First-principles data

transition-state theory on r2SCAN+rVV10 run on alpha-cristobalite SiO2(101) with 4.9 surface Si-H sites/nm², reaction Si-H* + MoOCl4 → Si-(MoOCl4·H)*, 1.63 nm² cell, gas at 10 Pa (remark: this method missed its lab check on sticking probabilities; the product can fall back, so it assumes a further step that takes 1 s; with estimated vibrations) finished: log10 of the net rate per site in s⁻¹, ignoring competing reactions (150 °C) = -10.8, log10 of the net rate per site in s⁻¹, ignoring competing reactions (250 °C) = -9.2, log10 of the net rate per site in s⁻¹, ignoring competing reactions (350 °C) = -9.7, log10 of the net rate per site in s⁻¹, ignoring competing reactions (450 °C) = -10.3